Crystal; Space group; Method; Result
Ga₄Y₄O₁₁; P1; r²SCAN's bands fitted to HSE06's (with spin-orbit coupling); electronic band gap used (HSE06 hybrid functional, spin-orbit effects included) 2.80 eV
TlTeF₅; Pnma; DD-r²SCANH with spin-orbit coupling; theoretical band gap E_g 7.48 eV